Computed values

Ti3NbN4 [#65], cell parameters taken from Zr3NbN4 by revPBE -> calculated bandgap energy 0.00 eV